Computed values

With harmonic transition-state theory on optB88-vdW//rev-vdW-DF2, we obtain for the reaction SiH3CH3* → CH3* + SiH3* on Co/Si-terminated CoSi(100) precovered with 0.6 iPr-dad per nm² (1.56 nm² cell, iPr-dad: 1,4-diisopropyl-1,4-diazabutadiene) (remark: the same calculation in rev-vdW-DF2 missed its lab check on clean surfaces' barriers; an adsorbed state may be short-lived; it may split as it lands; the barrier may be too high, as the path starts above the reactants' lowest state) a log₁₀ of the forward rate constant k_f (s⁻¹) at 200 °C of 0.2, a log₁₀ of the forward rate constant k_f (s⁻¹) at 300 °C of 2.3 and a log₁₀ of the forward rate constant k_f (s⁻¹) at 400 °C of 3.7.
Calculations on a Cl atom (in Cl5Si2; bonded to Si; one of 4 alike) of reacted Si2Cl6 (split into Cl5FSi2 (with F from the slab, on Hf) and Cl (on Hf)) on amorphous HfO2 with 6.7 F atoms/nm² (at a coverage of 0.84/nm²) with HSE06 ΔSCF on r2SCAN+rVV10 geometries (remark: not checked against measurements; one small patch, and a learned potential made the glass; the surface is metastable, as it has a lower form; other products may be lower) yield a Cl 2p3/2 XPS chemical shift referenced to the Cl atom bonded to Si in the free Si2Cl6 molecule of -0.27 eV.
With rev-vdW-DF2, we obtain for CH3NCH2CH(CH3)O on the (101) face of Al/Cu-terminated θ-CuAl2 a net Bader charge of the adsorbate of -1.63 e, a ΔWF on adsorption, 1.41 nm² per adsorbate of -0.62 eV and a top harmonic vibrational frequency of the adsorbed species of 3014 cm⁻¹.
Calculations on the gas-phase reaction SiH(CH3)3 + HBr → SiHBr(CH3)2 + CH4 with ωB97X-D3(BJ) yield a length of the reacting Si–C bond in the first reactant of 1.87 Å, a first-reactant Mayer bond order for the Si–C bond that undergoes reaction of 1.11, a Si partial charge in the first reactant (Hirshfeld scheme) of 0.36 e, a bond distance d(H–Br) (reactant 2, reacting bond) of 1.42 Å and a Mayer bond order of the second reactant's reacting hydrogen–bromine bond of 0.99.
With DFT (r2SCAN), we obtain for Sn on In's site next to a vacancy of In in CuAu-I ordered InGaAs2 [P-4m2] (an ordered alloy, in its lowest form at each charge) (remark: not checked against measurements) a lowest principal elastic dipole moment at charge -2 and E_F = E_v (positive sign: defect expands the lattice) of -12.5 eV, a median eigenvalue of P_ij for q = -2 and E_F = E_v (positive = lattice expansion) of -12.4 eV and a highest elastic dipole principal value for the defect with charge -2, Fermi level at the top of the valence band (expansion positive) of -6.0 eV.
Calculations on Pt on C's site in ZrC [Fm-3m] with optB86b-vdW on r2SCAN geometries (remark: not checked against measurements) yield a defect formation energy of dissolved Pt, carbon chemical potential from diamond, Pt from its bulk of 3.40 eV.
With rev-vdW-DF2, we obtain for the band of the Zn-O stretch of O bonded to two Ga and two Zn (mixed with the Zn-C stretch of CH2 bonded to C and Zn; one mode per cell) at the reacting site after the step O-H* + ZnEt2 → O-ZnEt* + C2H6 on OH-terminated amorphous InGaZnO4 (6.9 OH nm⁻²) (1.2 nm² per periodic cell) (remark: one small patch, and a learned potential made the glass; the product may have lower forms) an average bond length for the stretching mode of 1.939 Å.
With PBE0-D3(BJ)/SMD//B3LYP-D4, we obtain for the aqueous cleavage of the Sc-O bond of ScCl2(H2O)-OSc(OH)2(H2O) (a cluster model of Sc2O3) by HF2⁻ (3 further explicit waters, etchant at 1 mol/L, a path on which the metal first binds the new group) (remark: this method missed its lab check; the change with temperature is unreliable; the metal has fewer neighbors than in many solids, so may react far more easily than its film; the metal may hold too few waters; ωB97M-V's barriers on metals are below measured ones; forms with a further bridge, which can be much lower, were left out) a log10 k (Eyring, per bond, k in s⁻¹, 80 °C, 1 M etchant) of 6.1.
Calculations on a Ga atom (bonded to 5 O; 3.70 Å from the defect) at an O vacancy with one H 3.9 Å away (charge +1; as H on metal; the missing O was bonded to 1 In and 3 Zn; the metals nearest to the vacant site are Zn at 2.0 Å, Zn at 2.1 Å, Zn at 2.4 Å, In at 2.5 Å and In at 3.0 Å) in a-In–Ga–Zn–O with cation ratio In:Ga:Zn = 3:1:1 with LAK on r2SCAN geometries (remark: such values missed their lab check; a learned potential made the glass) yield a C_Q(⁷¹Ga) of 15.0 MHz.
With DFT (r2SCAN), we obtain for an O atom (bonded to 2 In and 1 Ga; 2.59 Å from the defect) at an O vacancy with two H 3.9 and 4.1 Å away (charge 0; as two H on metals; the missing O was bonded to 3 Ga; the metals nearest to the vacant site are Ga at 2.1 Å, Ga at 2.1 Å, Ga at 2.8 Å, Ga at 2.9 Å and Ga at 2.9 Å) in indium gallium oxide (amorphous, 1 In per 5 Ga) (remark: not checked against measurements; a learned potential made the glass; includes a lasting rearrangement of the glass; with the core hole its sign may differ) a ΔE_B(O 1s, initial state) with respect to the pristine-film O average of -0.45 eV and an initial-state contribution to the O 1s binding energy shift, referenced to the same atom with no defect present of -0.31 eV.
With optB88-vdW//rev-vdW-DF2, we obtain for the reaction Rh(CH2CHCH2)(CO)* → Rh(CH2CHCH2)* + CO* on Si-terminated MnP-type RhSi(011) (axes b < a < c) precovered with 6.3 Cl per nm² (1.58 nm² cell) (remark: the same calculation in rev-vdW-DF2 missed its lab check on clean surfaces' barriers; the barrier may be far too high, as the path may not begin at the reactant's lowest pose; it binds differently on the clean surface; the clean surface's value is doubtful) a transition-state energy relative to that on the clean surface, both referenced to the gas phase of 0.04 eV.
With ωB97M-V/SMD//B3LYP-D4, we obtain for the wet-etch intermediate for breaking the Sn-N bond of Sn(OH)3-NHSn(OH)3 (cluster model for the oxidised surface of Sn nitride) with aqueous HF (3 further explicit waters, etchant at 1 mol/L, a path on which the metal first binds the new group; at this point: with the bond whole and a new group other than water on the metal) a bond order (Wiberg) of the Sn–N linkage to the departing fragment of 0.52.
With ωB97X-D3(BJ), we obtain for Rh(acac) + HF → RhH(acac)F (oxidative addition, gas phase) (acac: acetylacetonate) (remark: a ground state's spin is unsure) an entropy of reaction at 298 K and 1 bar of -149.6 J/(mol K) and a zero-point energy correction to the reaction enthalpy of 6.1 kJ/mol.
With HSE06 on r2SCAN geometries, we obtain for an O atom (bonded to 4 Zn; 2.62 Å from the defect) at interstitial H (charge -1; as H on metal; nearest metals Zn at 1.6 Å, Zn at 1.7 Å, Zn at 2.0 Å, Zn at 2.6 Å and Zn at 3.4 Å) in amorphous In-Zn oxide (In:Zn = 1:3) (remark: such values missed their lab check; a learned potential made the glass; usually not the lowest form at this charge; the sign means little, as η is near 1) a ¹⁷O quadrupole coupling constant (C_Q) of -2.12 MHz.
Calculations on an O atom (bonded to 4 Hf at 2.02 to 2.19 Å; 1.9 Å from the defect's centre; 1.6 Å into the amorphous HfO2 from the interface) at an O vacancy (charge +2; 0.5 Å into the amorphous HfO2 from the interface) in a stack of a-HfO2 on a-Al2O3 with r2SCAN ΔSCF on HSE06 geometries (remark: atoms' shifts narrowly missed their lab check; one small model of the interface; includes a wider rearrangement of the stack; atoms move off their sites) yield a ΔBE(O 1s) vs. the interior mean of defect-free amorphous HfO2 of 1.15 eV.
Calculations on the reaction Ru(dmpd)2(g) + 7/6 O2(g) → Ru(s) + 11/6 Hdmpd(g) + 7/6 CO2(g) (Hdmpd: 2,4-dimethyl-1,3-pentadiene, dmpd: 2,4-dimethylpentadienyl) with ωB97M(2) with measured sublimation enthalpies (remark: the same calculation in ωB97M-V missed its lab check) yield a reaction enthalpy at 298 K of -5.31 eV.
With LAK on r2SCAN geometries, we obtain for an In atom (with a share of the trapped electrons; neighbours O at 2.19, 2.20 and 2.21 Å; nearest metal Zn at 2.75 Å; 4.07 Å from the defect) at interstitial H (charge -1; as a hydroxyl; nearest metals Zn at 2.6 Å, In at 2.6 Å, Ga at 2.6 Å, Zn at 2.6 Å and Ga at 2.7 Å) in a-In–Ga–Zn–O with cation ratio In:Ga:Zn = 5:1:3 (remark: such values missed their lab check, which had only other elements; a learned potential made the glass; it may ionize in a larger cell; metals trap two of the electrons, and in HSE06 such forms are almost never as stable as charge +1; includes a lasting rearrangement of the glass) a ¹¹⁵In C_Q of -377 MHz and an EFG tensor asymmetry of 0.37.
Calculations on H3PO4 cleavage of the Si-O bond in Si(CF3)(OH)2-OSiH3, a cluster model of a low-k film or silane monolayer, in aqueous solution (associative pathway, 3 additional explicit waters, etchant concentration 1 mol/L) with LC-ωPBE-D3(BJ)/SMD//B3LYP-D4 (remark: this method missed its lab check) yield a G_rel of the reactant complex (RC) at 25 °C, with the infinitely separated reactants set to zero of 19.8 kJ/mol, a G_rel of the 1st TS (forming Si–O bond, 25 °C, zero at separated reactants) of 33.8 kJ/mol, a relative Gibbs energy of intermediate 1 (adduct, 25 °C, separated reactants = 0) of 25.7 kJ/mol, a Gibbs free energy of the second intermediate (adduct) relative to the separated reactants at 25 °C of 37.5 kJ/mol, a Gibbs free energy of TS3 (Si-O bond cleavage) relative to the separated reactants at 25 °C of 51.4 kJ/mol and a relative free energy of the product complex (PC) at 25 °C, with the sum of the isolated reactants set to zero of 28.1 kJ/mol.
With DFT (r2SCAN), we obtain for an In atom (bonded to 5 O; 3.45 Å from the defect) at interstitial H (charge -1; as H on metal; nearest metals In at 1.8 Å, In at 2.0 Å, In at 2.1 Å, Ga at 3.2 Å and In at 3.5 Å) in indium gallium oxide (amorphous, 2 In per 1 Ga) (remark: such values missed their lab check, which had only other elements; a learned potential made the glass; usually not the lowest form at this charge) a ¹¹⁵In C_Q of -350 MHz and an EFG tensor asymmetry of 0.37.
Calculations on an ordered monolayer of the phosphonic acid C6H7O3P (R-PO(OH)2 → RPO3H* + H*, R = phenyl, H* on a surface anion) on bare tetragonal SrTiO3(001), SrO-ended (molecules packed at 4.95 per nm², 3 to a cell) with rev-vdW-DF2 yield a mean count of surface attachment bonds of 4 per molecule and an average adsorbate–substrate bond length d(O–Sr) of 2.76 Å.
Calculations on an arsenic-vacancy complex (V_Ge–As_Ge) in Ge-I (charge-state-specific ground-state geometry) with DD-r2SCAN (remark: the spin is unsure) yield a relaxation volume for q = -1, E_F at the VBM of -15.8 Å^3, a relaxation volume ΔV_rel of the -1 charge state, Fermi energy at the conduction band edge of -23.5 Å^3, a strain derivative of the defect formation energy, dE_f/dε, for biaxial tension in the (001) plane, q = -1, E_F at the VBM of 95 meV/%, a rate of change of the formation energy with uniaxial-stress tensile strain along [110], q = -1, Fermi energy at the valence band edge, lowest value over orientations of 14 meV/% and an upper limit over orientations of the formation energy vs. tensile strain slope, uniaxial stress along [110], charge -1, Fermi energy at the valence band edge of 79 meV/%.
With PBE0-D3(BJ) on r2SCAN+rVV10 geometries, we obtain for the reaction Si-O + HBr → Si-Br + H-O of one molecule with one Si-O bond in x = 1.75 composition of a-SiOₓ modeled by Si40O70 (single typical site: bond length 1.62 Å, Si under attack with 4 O neighbors, departing O with 2 Si neighbors and a bond angle of 127°) (remark: the same calculation in r2SCAN+rVV10 missed its lab check on reaction energies; the glass is a bond-switching model; the attacked bond doesn't fully break) a reaction energy ΔE referenced to the isolated molecule and the bare glass, negative if favorable of 1.33 eV.
Calculations on a surface Cu atom (bonded to O, and to S of the adsorbate; 0.6 Å below the adsorbate-free surface's top heavy atom) beside intact adsorbed EtSH on bare Cu2O(111) (coverage 0.81 per nm²) with HSE06 ΔSCF on r2SCAN+rVV10 geometries (remark: its lab check passed, but had no case like this; another termination may be more stable; the surface is metastable, as it has a lower form; its calibration, in a metal, may not carry over; less sure for a transition metal in a compound) yield an E_B(Cu 2p3/2) (adsorbate-free surface E_vac = 0, calibrated to one experimental line) of 938.28 eV.
With DD-PBE0 on HSE06 geometries, we obtain for P on In's site next to P on In's site in zinc-blende InP [F-43m] (charge +1, spin 1/2, about C1 symmetry, nucleus: In with 4 P at 2.54 to 2.59 Å, 6.42 Å from the atom with the most spin) (remark: this charge is never the stable one; the isotropic part lacks core polarization) an isotropic part of the ¹¹⁵In hyperfine interaction of 189 MHz and an anisotropic ¹¹⁵In hyperfine interaction constant b (A∥ = a + 2b) of 8.39 MHz.
Calculations on the reaction Ni(tmeda)Cl2* → Ni(CH3N(CH3)CH2CHN(CH3)CH3)Cl2* + H* on Al/Ni-terminated NiAl(110) precovered with 21.9 Ni per nm² (1.64 nm² cell, tmeda: tetramethylethylenediamine) with rev-vdW-DF2 (remark: this method missed its lab check on clean surfaces' barriers; the program warned about an electronic state; an adsorbed state may be short-lived; the barrier may be too low, as DFT didn't follow the whole path) yield an activation energy from the adsorbed reactant of 1.24 eV.
With DFT (r2SCAN), we obtain for rock salt ZnO with Ce on 4.17% of the cation sites and compensating vacancies on 4.17% of the cation sites (stress-free, one quasi-random Zn44Ce2O48 cell) (remark: the same calculation in r2SCAN+rVV10 missed its lab check) a ΔE vs. wurtzite (B4) of 168.8 meV per formula unit.
With r2SCAN on HSE06 geometries, we obtain for the oxygen-magnesium pair (O_N–Mg_Al) in wurtzite AlN (charge +1, spin 1/2, about Cs symmetry, nucleus: O with 3 Al at 1.89 to 1.93 Å and 1 Mg at 2.02 Å, part of the defect, 3.36 Å from the atom with the most spin) (remark: in a test radical the isotropic part was over 25% off the all-electron value) an a_iso(¹⁷O) of 0.89 MHz and an anisotropic part b of the ¹⁷O hyperfine interaction (A∥ = a_iso + 2b) of -0.51 MHz.
Calculations on a Zn atom (bonded to 4 O; 3.97 Å from the defect) at interstitial H (charge +1; as a hydroxyl; nearest metals Zn at 2.3 Å, In at 2.4 Å, Ga at 2.6 Å, In at 2.6 Å and Ga at 2.8 Å) in a-In–Ga–Zn–O with cation ratio In:Ga:Zn = 1:2:1 with DFT (r2SCAN) (remark: not checked against measurements; a learned potential made the glass; without the cell's charged background, about 0.2 eV higher per unit of positive charge; with the core hole its sign may differ) yield a ΔE_B(Zn 1s, initial state) with respect to the pristine-film Zn average of 0.20 eV and an initial-state contribution to the Zn 1s binding energy shift, referenced to the same atom with no defect present of 0.09 eV.
With harmonic transition-state theory on optB88-vdW//rev-vdW-DF2, we obtain for Al(CH3)2(a) + NiCl2(a) → Al(CH3)2Cl(a) + NiCl(a) on a Ni(111) surface (remark: the same calculation in rev-vdW-DF2 missed its lab check on barriers; only an estimate, as no saddle converged) a log10 k_fwd (s⁻¹ per site, unit coverages) at 200 °C of 8.7, a log10 k_fwd (s⁻¹ per site, unit coverages) at 300 °C of 9.3 and a log10 k_fwd (s⁻¹ per site, unit coverages) at 400 °C of 9.8.
With DFT (r2SCAN), we obtain for Co substituting for Cu at the coincidence interface of Al-terminated θ-CuAl2(001) with O-terminated α-quartz SiO2(0001) (substituting on the most open Cu site, one solute atom per 1.08 nm², matched at 3:5 surface cells, rotated by 15°, SiO2 strained by 3.5% and -0.4%) (remark: not checked against measurements; an idealized interface, with no sites tried inside the SiO2; the partner has distorted) a segregation energy relative to a substitutional site in bulk CuAl2 (negative = favorable segregation) of -0.01 eV.
Calculations on the AbbA BccB-to-AbbA CaaC sliding transition of a parallel GaSe-type InTe bilayer (stacking listed bottom to top, anions in uppercase) with r2SCAN+rVV10 (remark: not checked against measurements) yield a shear domain-wall energy per unit length in the FK model of 0.662 eV/nm, a tensile domain wall energy γ_DW from the Frenkel-Kontorova model of 1.093 eV/nm and a tensile domain wall width (Frenkel-Kontorova model) of 5.93 nm.
Calculations on the hydrogen-sodium pair (H_i–Na_Ca) in cubic CaF2 [Fm-3m] (charge state 0) with DFT (r2SCAN) (remark: such values missed their lab check, which had only other elements) yield an initial-state chemical shift of the F 1s binding energy with respect to the defect-free host, averaged over 2 atoms located 1.6 Å from the center of the defect of 1.64 eV, an initial-state chemical shift of the F 1s binding energy with respect to the defect-free host, averaged over 4 atoms located 2.5 Å from the center of the defect of -0.38 eV, an initial-state chemical shift of the F 1s binding energy with respect to the defect-free host, averaged over 2 atoms located 3.1 Å from the center of the defect of -0.38 eV, a defect-induced change in the 2p binding energy of one calcium atom 3.4 Å from the center of the defect (initial-state model, relative to the perfect crystal) of 0.27 eV, a defect-induced change in the 2p binding energy of one calcium atom 3.5 Å from the center of the defect (initial-state model, relative to the perfect crystal) of 0.12 eV and an initial-state chemical shift of the F 1s binding energy with respect to the defect-free host, averaged over 4 atoms located 3.9 Å from the center of the defect of 0.18 eV.